Calculated properties

Q: What does DD-PBE0 on HSE06 geometries give for N_O–S_O in wurtzite ZnO [P63mc] (charge 0, spin 1/2, about Cs symmetry, nucleus: Zn with 1 N at 1.97 Å and 3 O at 2.00 Å, 1.97 Å from the atom with the most spin) (remark: the isotropic part lacks core polarization)?
A: The ⁶⁷Zn isotropic hyperfine interaction A_iso is -15.2 MHz and the axial component (A∥ − A_iso)/2 of the ⁶⁷Zn hyperfine tensor is 2.71 MHz.